crystal & symmetry & case & functional & remark & static k value \\
\hline
orthorhombic CaYAgTe$_{3}$ & Cmcm, orthorhombic & - & PBEsol & doubtful & 22 \\
monoclinic MgZnCd$_{2}$Te$_{4}$ & Cm, monoclinic & biaxially strained by -1.5% in the (010) plane & r2SCAN & - & 10 \\
tetragonal K$_{2}$CdSiTe$_{4}$ & I-42m, tetragonal & sheared by +1.2% between the [110] and [001] axes & r2SCAN & - & 10 \\
orthorhombic MgCdSe$_{2}$ & Pmmn, orthorhombic & - & r2SCAN & - & 26 \\
monoclinic YIn$_{2}$BiSeS$_{3}$ & Pm, monoclinic & - & r2SCAN & doubtful & 39 \\
tetragonal CsRbLi$_{2}$Se$_{2}$ & P4mm, tetragonal & - & SG4 & - & 9 \\
tetragonal Cu$_{2}$YGaS$_{4}$ & I-4, tetragonal & - & PBEsol & - & 11 \\
rhombohedral ZnIn$_{2}$GeO$_{6}$ & R3, rhombohedral & - & r2SCAN+D3(BJ) & - & 14 \\